Simulation summary

Q: What does MACE-MPA-0 (machine-learned potential) give for NaScCuAgCl6 [R3] (remark: doubtful: the cell and its end members may not have kept one structure)?
A: The E_mix (ref. NaScAg₂Cl₆ and NaScCu₂Cl₆, both R3) is 5.999 meV atom⁻¹.